Calculated properties

formula & symmetry & system & method & remark & result \\
\hline
Al substituting for one Mo atom at a depth of 1.4 Å in Mo(100) & - & - & RPBE on rescaled rev-vdW-DF2 geometries & the same calculation in rev-vdW-DF2 missed its lab check on pure metals & Al_Mo defect formation energy with chemical potentials from solid Al and solid Mo 0.21 eV; segregation energy ΔE$_{seg}$ referenced to a like site 4.6 Å beneath the surface (negative values favour this site) 0.34 eV \\
4-layer stack of H-MoTe2 in AbA BcB AbA BcB stacking & - & planes listed from the bottom, A/B/C for anions, vertical displacement field given as D/ε0, positive values point upward, atomic coordinates frozen & r2SCAN+rVV10 & not checked against measurements & area-normalized OOP electronic polarizability over ε_0 (slope of the potential step ΔV vs. applied field) 25.20 Å \\
reaction Al(CH3CH(CH2)CH3)2(N(CH3)2)* → Al(CH3CH(CH2)CH3)(N(CH3)2)* + CH3CH(CH2)CH3* on Al-terminated Al3Ta(110) & - & - & r2SCAN+rVV10//rev-vdW-DF2 & the same calculation in rev-vdW-DF2 missed its lab check; the saddle is mainly another motion than the bond's breaking & transition-state energy relative to the adsorbed reactant 0.14 eV; E$_{TS}$ − E(gas-phase reactant) -2.13 eV \\
tetragonal YC$_{2}$ & I4/mmm & - & r2SCAN+SOC + Boltzmann transport & the same calculation in r2SCAN missed its lab check & a-axis electron mean free path at 295 K, ρλ/ρ$_{ph}$ 6.94 nm; electron mean free path in the c direction at 295 K, as the ρλ product over the electron-phonon resistivity 8.33 nm; current-weighted electron mean free path along the a axis at 295 K 7.56 nm; current-weighted average electronic mean free path in the c direction at 295 K 8.34 nm \\
Ru(cyclo[CCHCHCHCH])Cp adsorbed on Ru(0001) & - & - & rev-vdW-DF2 & this method missed its lab check & E$_{f}$ [reference phases: Ru(s), CH$_{4}$(g), H$_{2}$(g)] 8.98 eV \\
a-InGaZnO (In:Ga:Zn = 2:2:1) & - & Ga atom (bonded to 4 O at 1.85 to 1.89 Å), melt-quench model no. 2, without defects & r2SCAN with semicore states & such values missed their lab check; a learned potential made the glass & gallium-71 quadrupolar coupling C_Q -17.3 MHz \\
an extra Rh atom in organosilicate glass (SiCOH) with one methyl group to each Si & - & charge 0, mean over cells & HSE06 on r2SCAN geometries & not checked against measurements; the glass is a bond-switching model & activation barrier for moving 10 Å from the ground-state site 1.16 eV \\
monoclinic P21/c phase of ZrO$_{2}$ with 3.12 cat.% Si and an uncompensated O-vacancy site fraction of 1.56% & - & fully relaxed Zr$_{31}$SiO$_{63}$ supercell, one special quasi-random structure & PBEsol & not checked against measurements & shortest axis of the pseudocubic unit cell 5.121 Å; middle pseudocubic lattice parameter 5.181 Å; longest pseudocubic axis 5.307 Å \\
V_O filled by two H in amorphous In-Zn-O, In:Zn = 2:1 & - & - & DD-PBE0 & a learned potential made the glass; not checked against measurements; in r2SCAN it would probably ionise first at some sites & SD over sites of the lowest one-hop barrier, H moving among the metal atoms, q = 0 0.50 eV \\
Si in place of one Mo atom 1.1 Å below the Si-terminated tetragonal MoSi2(112) surface & - & optimized geometry has Si off its nominal site & rev-vdW-DF2 & a host atom moved far off its site & Si z-coordinate relative to the top atoms of the clean slab (positive towards vacuum) -0.34 Å; off-site relaxation distance of silicon 1.31 Å; distance from the Si atom to its nearest Si neighbor 2.37 Å; partial charge on Si from Bader analysis -0.10 e; Δr$_{max}$ (host atoms) 1.22 Å \\
the reaction (CH3)3CNH2* → (CH3)3CNH* + H* on W(110) & - & - & r2SCAN+rVV10//rev-vdW-DF2 & the same calculation in rev-vdW-DF2 missed its lab check & transition-state energy relative to the adsorbed reactant 0.77 eV; E$_{TS}$ − E(gas-phase reactant) -0.83 eV \\
amorphous In-Ga-O with In:Ga = 3:1 & - & O atom (neighbours In at 2.12 Å (which has 6 O), In at 2.17 Å (5 O), In at 2.26 Å (6 O), In at 2.27 Å (5 O); 2.76 Å from the defect) at an O vacancy (charge +2; the missing O was bonded to 2 In and 1 Ga; nearest metals In at 2.4 Å, In at 2.5 Å, Ga at 3.0 Å, In at 3.2 Å and Ga at 3.4 Å) & LAK ΔSCF on r2SCAN geometries & not checked against measurements; a learned potential made the glass; without the cell's charged background, about 0.2 eV higher per unit of positive charge & ΔE$_{B}$(O 1s) with respect to the pristine-film O average 0.24 eV \\